1. gas-phase reaction SiH2IOCH3 + CH3OH → SiH2(OCH3)2 + HI: ωB97X-D3(BJ) reaction entropy at 298 K and 1 bar -22.5 J/(mol K), zero-point contribution to the reaction enthalpy -11.1 kJ/mol